Computed values

transition-state theory with Eckart tunneling on PW6B95-D3(BJ)//ωB97X-D3(BJ) run on the gas-phase protolysis Ru(CH3)Cp(CO)2 + N2H4 → Ru(NH2NH)Cp(CO)2 + CH4 (remark: the same calculation in ωB97M-V missed its lab check on rates) finished: log10 of the high-pressure-limit rate constant (cm³ molecule⁻¹ s⁻¹) at 100 °C = -39.4, log10 of the high-pressure-limit rate constant (cm³ molecule⁻¹ s⁻¹) at 200 °C = -34.4, log10 of the high-pressure-limit rate constant (cm³ molecule⁻¹ s⁻¹) at 300 °C = -30.9, log10 of the high-pressure-limit rate constant (cm³ molecule⁻¹ s⁻¹) at 400 °C = -28.5
transition-state theory with Eckart tunneling on ωB97M-V//ωB97X-D3(BJ) run on gas-phase reaction HfCpCl3 + Si(NH2)4 → Hf(NH2)CpCl2 + SiCl(NH2)3, second reactant: a molecular model of an amino group; surface modeled: silicon nitride (remark: not checked against measurements; the pair has a much lower bound form, so the molecule may stay on the site instead; another of the model's groups binds in the highest saddle, which may lie too low; overstated, as the saddle lies below the reactants) finished: log10 of the high-pressure-limit rate constant (cm³ molecule⁻¹ s⁻¹) at 100 °C = -14.8, log10 of the high-pressure-limit rate constant (cm³ molecule⁻¹ s⁻¹) at 200 °C = -14.8, log10 of the high-pressure-limit rate constant (cm³ molecule⁻¹ s⁻¹) at 300 °C = -15.2, log10 of the high-pressure-limit rate constant (cm³ molecule⁻¹ s⁻¹) at 400 °C = -15.4